Simulation summary

Compound & Space group & Case & Theory & Remark & Result \\
\hline
free-standing Hf₀.₅Zr₀.₅O₂ slab (parent phase: antipolar orthorhombic Pbca, orientation: (100), cation layers: 4) & - & indices in the a, b, c = 10.0, 5.2, 5.1 Å setting, Hf/Zr alternating plane by plane, adsorbate-free & r2SCAN+rVV10 & not checked against measurements; the k-mesh can miss a band edge & mean electron affinity χ of the two faces, referenced to the bulk conduction band minimum 3.35 eV \\
gas-phase reaction [GaH2(NMe2)]2 → 2 GaH2(NMe2) & - & - & a collision-limit estimate on PBE0-D3(BJ) & not checked against measurements & log10(k∞,max/s⁻¹) at 200 °C -0.8; log10(k∞,max/s⁻¹) at 300 °C 2.7; log10(k∞,max/s⁻¹) at 400 °C 5.1 \\
cobalt disilicide & - & {100}-microfaceted close-packed step (A step) on the (111) surface, fluorite structure, unreconstructed, terrace ending in a whole Si-Co-Si layer, one layer high, from the vicinal (112) surface with terraces 8.7 Å wide, second lowest-energy edge termination in PBEsol at midway chemical potentials, whose least coordinated atom is Si with 5 neighbours, stoichiometric, for the Si atom with 9 neighbours within 2.76 Å & PBEsol & - & z − z_bulk (z along the outward normal of the vicinal surface) 0.03 Å; average change from bulk in the lengths of bonds to neighboring atoms -0.8 % \\
wurtzite zinc monoxide & P6₃mc & pair made of a Li dopant on a Zn site and an O-site vacancy, defect charge of +1 & r2SCAN & - & atoms-in-molecules (AIM) charge of one oxygen atom 2.3 Å from the defect's center -1.31 e; O Bader charge averaged over 2 atoms located 2.4 Å from the center of the defect -1.31 e; mean Bader charge on the 2 Zn atoms in the lower-valued of 2 groups at 3.0 Å from the defect centre 1.20 e; Bader charge of one Zn atom 3.0 Å from the defect center (higher value of the 2 types at that distance) 1.28 e; atoms-in-molecules (AIM) charge of one zinc atom 3.1 Å from the defect's center 1.22 e; Zn Bader charge averaged over 3 atoms located 3.3 Å from the center of the defect 1.28 e \\
stepped 4H-SiC(0001) surface with bilayer steps, H-terminated except at the reaction site & - & reaction SiH4(g) → SiH3* + H* (dissociative adsorption; SiH3 goes to the C atom and H to the Si atom) at an atom of a step's edge and the lower terrace's nearest (bare C and bare Si), periodic surface cell, 2.62 nm² & r2SCAN+rVV10 & this method missed its lab check on barriers & activation barrier relative to the adsorbed state 0.14 eV; transition-state energy relative to the separated reactants -0.07 eV; reverse barrier 3.20 eV; overall kinetic barrier (largest cumulative energy climb between any state and a later one) 0.14 eV \\
H interstitial in 1:1:2 (In:Ga:Zn) amorphous In-Ga-Zn oxide & - & - & HSE06 (relaxed in HSE06) & a learned potential made the glass; not checked against measurements & σ_sites of the minimum single-hop proton hopping barrier to another O, q = +1 0.24 eV \\
CH₃Cl bound to the silicon-terminated (10-11) face of hexagonal-phase MoSi₂ & - & - & detailed balance with unit sticking on r2SCAN+rVV10//rev-vdW-DF2 & the same calculation in rev-vdW-DF2 missed its lab check on binding energies & log10 of the thermal desorption rate constant k_des in s⁻¹ at 200 °C 11.0; log10 of the thermal desorption rate constant k_des in s⁻¹ at 300 °C 11.5; log10 of the thermal desorption rate constant k_des in s⁻¹ at 400 °C 11.8 \\
dissociative electron attachment to gas-phase RuCl₃(NH₂) forming NH₂⁻ and RuCl₃ & - & - & CCSD(T)//ωB97X-D3(BJ) & not checked against measurements; some of this molecule's thresholds have a large triples correction & thermochemical threshold at 0 K 1.82 eV \\
bare Ru(0001) & - & surface Ru atom (bonded to 9 Ru, and to Mo of the adsorbate; level with the adsorbate-free surface's top heavy atom; one of 2 alike) beside the adsorbed product of the step MoO2Cl* → MoO2* + Cl* (earlier: MoO2Cl2 dissociates at its bond to Cl), coverage 0.99 per nm² & r2SCAN ΔSCF on r2SCAN+rVV10 geometries & its lab check passed, but had no case like this; the product may have lower forms & BE(Ru 3d5/2) relative to the Fermi edge with single-line experimental calibration 279.62 eV; Ru 3d5/2 CLS relative to the substrate component -0.38 eV; initial-state part of BE(Ru 3d5/2) − BE(substrate Ru 3d5/2) -0.39 eV; Ru 3d5/2 final-state shift vs. the substrate line 0.01 eV \\
partially Br-substituted Si(100)-(2×1):H (one H per dimer atom, 5.1 H nm⁻² exchanged for Br) & - & 1.18 nm^2 surface supercell & rev-vdW-DF2//r2SCAN+rVV10 & r2SCAN+rVV10 missed its lab check on level shifts & change in the vacuum level from the unmodified surface, with potentials aligned deep in the slab 0.68 eV \\
zinc-blende gallium monoarsenide & F-43m & Ti dopant on a Ga site, lowest-energy structure taken separately for each charge & DD-r2SCAN & - & charge-state +1 relaxation volume, Fermi level pinned to the valence band edge 5.8 Å³; relaxation volume at charge +1, Fermi level at the bottom of the conduction band 24.1 Å³; rate of change of the formation energy with equibiaxial tensile strain in (001), charge +1, Fermi level at the top of the valence band -31 meV/%; rate of change of formation energy with axial tensile strain, stress applied along [110] only, charge +1, electron chemical potential at the valence band maximum -15 meV/% \\
NiAl & Pm-3m & Ni vacancy & PBEsol + defect scattering theory & not checked against measurements & residual resistivity per atomic percent in the dilute limit 3.92 μΩ cm per at.% \\